DFT results

According to DFT-r2SCAN, Pd8Zn3As2 [Cmmm] has a color coordinate L* of 79, a CIELAB a* of 2, a b* (CIELAB color) of 3 and a C* (CIELAB color) of 4. At the r²SCAN+rVV10 level, GeTaTe6 [C2/m] shows a ħω_p of 2.43 eV, a root-mean-square Fermi velocity of 3.83 ×10⁵ m/s, a resistivity–mean free path product (ρλ) of 35.4 ×10⁻¹⁶ Ω m², a minimum plasma frequency of 1.09 eV, a Drude plasma energy (maximum over directions) of 2.89 eV and a best-axis ρλ of 26.1 ×10⁻¹⁶ Ω m². At the r²SCAN+rVV10 level, Ba2IrAuN [P4/mmm] shows a real permittivity ε′ at 633 nm of 0.80 and an imaginary part of the relative permittivity at 633 nm of 7.7. According to DFT-r2SCAN, Pb3GeO5 [P2_1] has a shear modulus of 25.3 GPa, an E of 59.5 GPa, a Poisson's ratio of 0.17, a volumetric mass density of 8.28 g cm⁻³, a modulus of hydrostatic compression of 30.2 GPa and a Ranganathan–Ostoja-Starzewski anisotropy index of 0.36.